compound & symmetry & theory & remark & result \\
\hline
Mn$_{3}$ScN$_{4}$ & No. 221 & r²SCAN & - & largest local moment 3.46 μ_B; saturation magnetic polarisation J$_{s}$ 0.58 T; absolute value of the spin polarization at E$_{F}$ 15 %; magnetic energy difference ΔE = E$_{other}$ − E$_{FM}$ (lowest-energy other order) -63 meV per magnetic atom \\
LiY$_{3}$Sc$_{4}$Si$_{3}$Te & No. 129 & r²SCAN & the magnetic order is undecided & largest local moment 0.32 μ_B; saturation magnetic polarisation J$_{s}$ 0.13 T; absolute value of the spin polarization at E$_{F}$ 45 %; magnetic energy difference ΔE = E$_{other}$ − E$_{FM}$ (lowest-energy other order) 0.0 meV per magnetic atom \\
HfV$_{5}$O$_{14}$ & No. 29 & r²SCAN+U & - & largest local moment 0.73 μ_B; saturation magnetic polarisation J$_{s}$ 0.00 T; magnetic energy difference ΔE = E$_{other}$ − E$_{FM}$ (lowest-energy other order) -3 meV per magnetic atom \\
Ca6Zr7Tc(BO3)14 & P1 & r²SCAN & the magnetic order is undecided & largest local moment 1.22 μ_B; saturation magnetic polarisation J$_{s}$ 0.01 T; magnetic energy difference ΔE = E$_{other}$ − E$_{FM}$ (lowest-energy other order) 0.0 meV per magnetic atom \\